Ta₂TiSb (P4₂/mmc, no. 131), Hf on the Ti site (Hf_Ti), 1/8 substitution by GGA-PBEsol -> substitution energy 0.16 eV
VW2 (I4/mmm), Ti substituting for V, 1 in 9 by MACE-MPA-0 (machine-learned potential) -> substitution energy 0.17 eV